Computed values

Crystal  Symmetry  Theory  Electron band mass [m_0]
RbAgNiF6  P312  r²SCAN+U  12.00
C24H34O6  C2  r²SCAN+rVV10  5.60
Na2CuNbS4  P-42m  r²SCAN+rVV10  1.90
Sr3In2O6  I4/mmm  r²SCAN  0.35
zircon-type ScPO4  I41/amd  r²SCAN  4.30
Bi4As2Se3  P-3m1  r²SCAN+rVV10  0.14
Si2Te2I  P-1  r²SCAN+rVV10  0.84
Sr2SnF8  C2/m  r²SCAN  0.77